Computed values

[AK13] Cs2Ba2STe2 (C2/m), on the lattice of Cs2Pb2STe2 (remark: doubtful): average electron effective mass = 2.66 m0
[optPBE-vdW] ZrGeO4 (Cm): calculated Eg = 2.8 eV
[HSE12s] PbHg2SSe2 (Cmc21, No. 36): calculated Eg = 2.1 eV
[SevenNet-l3i5 (machine-learned potential)] Ti3Ir2NiPb2Si (Amm2, No. 38): average volume per atom = 18 Å³/atom
[r²SCAN] Ba2FeMoO6 (P4/mmm, No. 123) (remark: doubtful): enthalpy of formation = -2.6 eV atom⁻¹
[PET-OMat-S (machine-learned potential)] Mn13Sn3 (Pm-3m, No. 221): average volume per atom = 13 Å³/atom
[TM] MnCo2Ge (Fm-3m): net magnetization = 1.2 Bohr magnetons per atom [lab value: saturation moment per atom 1.27 μB (low temperature compared to Tc, SQUID magnetometry)]
[r²SCAN] ZrTiMn2Co2 (P-4m2, No. 115) (remark: doubtful): net magnetization = 0.8 Bohr magnetons per atom
[r²SCAN] α-WB (I41/amd): enthalpy of formation = -0.4 eV atom⁻¹ [lab value: formation enthalpy -71.1 kJ/mol (tetragonal, 298 K)]
[evGW@r²SCAN] SbGaCl6 (C2, No. 5): calculated Eg = 5.4 eV
[MS0] Hf3Ru2Ni (I4/mmm), I4/mmm order with 56% unlike pairs (remark: doubtful: it includes the strain energy of another functional's geometry): ΔE vs. P4/mmm order = 8.733 meV atom⁻¹
[r²SCAN] ZrMo2Mn (F-43m, No. 216): average volume per atom = 16 Å³/atom
[GGA-PBEsol] L12 TiPd3, +2.4% biaxial strain in the (111) plane, other dimensions held (remark: doubtful: the average over energy may be far from the value at the Fermi level itself, and can even change the other way): density of electronic states g(E) within roughly 0.2 eV on either side of the Fermi level = 0.652 states/eV per atom, average electron speed at the Fermi level = 1.911 10⁵ m/s
[SevenNet-0 (machine-learned potential)] PbMg2As2O8 (R-3): elastic stiffness constant C44 = 30.10 GPa, νH = 0.261, polycrystalline P-wave velocity = 4.470 km/s, isotropic aggregate VS = 2.541 km/s, elastic-constant Debye temperature TD = 357.6 K
[B1WC] Ag2SbScSe4 (Ama2), on the lattice of Ag2SbGaSe4: calculated Eg (direct) = 1.335 eV
[r²SCAN] Y2S3 (Fddd, No. 70), on the lattice of Sc2S3: absorption edge at α = 10 μm⁻¹ = 2.392 eV, spectral reflectance at 589 nm = 27.01 %, n at 589 nm = 3.163, imaginary refractive index (589 nm) = 0.041, n at 193 nm = 2.482, imaginary refractive index (193 nm) = 1.396 [lab value: unstrained Y2S3 (P21/m): refractive index 2.61 (at 589 nm)]